Computed values

Q: What does HSE12 give for CuIrMoW (Pmmm, No. 47)?
A: The electronic DOS in a window of about ±0.2 eV centered on the Fermi energy is 0.616 states/eV per atom and the mean carrier speed at the Fermi energy is 5.471 10⁵ m/s.

Q: What does WC give for PtTa3Hf2 (R-3m, No. 166)?
A: The electronic DOS in a window of about ±0.2 eV centered on the Fermi energy is 0.726 states/eV per atom.

Task: estimate the HSE06 hybrid DFT result for HfCuIn (P63mc).
Answer: electronic DOS in a window of about ±0.2 eV centered on the Fermi energy 0.182 states/eV per atom, arithmetic mean of the Voigt and Reuss shear moduli 67.99 GPa, Hill Young's modulus EH 169.1 GPa, C11 203.2 GPa, C12 78.64 GPa and C13 67.74 GPa

Q: What does TM give for CdNi2Si2 (I4/mmm)?
A: The electronic DOS in a window of about ±0.2 eV centered on the Fermi energy is 0.487 states/eV per atom.

Q: What does AM05 give for Pd4S (tetrapalladium sulfide) (P-42_1c, No. 114) (uniaxial strain ∥ [100]: +3.6%, transverse dimensions constant)?
A: The electronic DOS in a window of about ±0.2 eV centered on the Fermi energy is 0.572 states/eV per atom.

Task: estimate the r2SCAN meta-GGA result for Sn2Ir2Mg (P-3m1, No. 164) (biaxially strained by -0.75% in the (11-20) plane).
Answer: electronic DOS in a window of about ±0.2 eV centered on the Fermi energy 0.378 states/eV per atom, strain energy per atom 1.680 meV/atom and mean in-plane stress σ∥ (positive = tensile) -1.911 GPa

Task: estimate the PBEsol+SOC result for NiNO2F6 (Cmmm, No. 65) (pressure: 1.5 GPa).
Answer: electronic DOS in a window of about ±0.2 eV centered on the Fermi energy 0.671 states/eV per atom, largest atomic spin magnetic moment 0.368 μ_B and largest orbital moment magnitude on any atom 0.042 μ_B

Task: estimate the DFT-LDA result for AlScSr2O6 (Fm-3m, No. 225) (constrained to the Sr2TiAlO6 lattice).
Answer: electronic DOS in a window of about ±0.2 eV centered on the Fermi energy 0.780 states/eV per atom

Task: estimate the optB86b-vdW result for AlAuTa (P4/nmm, No. 129).
Answer: electronic DOS in a window of about ±0.2 eV centered on the Fermi energy 0.493 states/eV per atom

Task: estimate the r2SCAN meta-GGA result for Ru2ZrSb (P4/mmm, No. 123).
Answer: electronic DOS in a window of about ±0.2 eV centered on the Fermi energy 0.366 states/eV per atom, mean carrier speed at the Fermi energy 4.488 10⁵ m/s, Drude ħω_p (rms average over x, y and z) 3.660 eV, in-plane Drude plasma frequency 2.717 eV, c-axis Drude plasma frequency 5.043 eV and direction-averaged resistivity scaling figure of merit (ρ0λ) 20.00 10⁻¹⁶ Ω m²

Task: estimate the BLYP result for Al3NiPt2 (R3m, No. 160) (biaxially strained by -0.5% in the (11-20) plane).
Answer: electronic DOS in a window of about ±0.2 eV centered on the Fermi energy 0.468 states/eV per atom

Task: estimate the HSE06 hybrid DFT result for Ba4O3F (Pm-3m, No. 221).
Answer: electronic DOS in a window of about ±0.2 eV centered on the Fermi energy 0.212 states/eV per atom